[PBEsol] Ag3Ni (111) surface (Pm-3m), 4.5 Å thick film: γ_surf = 1.19 J/m2
[WC] NiPtSi2 (110) surface (P4mm), 6.9 Å thick film (remark: doubtful: it includes the strain energy of another functional's geometry): γ_surf = 1.10 J/m2
[PBEsol] Zn2CdMgO4 (P3m1), V_{Zn}^× (site 1 of 2), 32 atoms per supercell, pure elements as reference: E_form = 5.62 eV
[WC] CuSrSb (11-20) surface (P63/mmc), 6.7 Å thick film: γ_surf = 1.06 J/m2
[PBEsol] In6SbAs4P (Cm), Sb_{i}^×, supercell of 36 atoms: calculated gap between the highest occupied and lowest unoccupied levels = 0.000 eV
[rev-vdW-DF2] CuCo2 (P2/m): electronic DOS in a window of about ±0.2 eV centered on the Fermi energy = 1.135 states/eV per atom, spin polarization around the Fermi energy = -71.69 %, largest atomic spin magnetic moment = 1.603 μB
[SevenNet-0 (machine-learned potential)] PdPtCo2 (Pmmm) (remark: without LO-TO splitting): highest phonon wavenumber at q = 0 (without LO–TO splitting) = 180 cm⁻¹
[r2SCAN] AlInPAs (R3m): calculated maximum gap around the Fermi energy = 1.291 eV, calculated gap between the highest occupied and lowest unoccupied levels = 1.291 eV
[PBEsol] ZnCu6Ge (P-6m2), Zn_{Cu}^× (site 2 of 2), supercell of 24 atoms: average outward breathing displacement of the defect's nearest neighbours = 0.016 Å, maximum host-atom displacement = 0.078 Å
[PBE] alpha-CdSO4 (Pmn21), (100) surface, 6.6 Å film: average nearest-neighbor distance = 1.616 Å, slab thickness d between the centres of the outermost atoms = 5.641 Å, shortest interatomic distance d_min = 1.479 Å
[GLLB-SC] GeSi2N4 (R3m): calculated maximum gap around the Fermi energy = 4.505 eV, calculated gap between the highest occupied and lowest unoccupied levels = 4.505 eV
[GW (G₀W₀@PBE)] Mo3WSeSTe6 (Pm): calculated E_g = 0.89 eV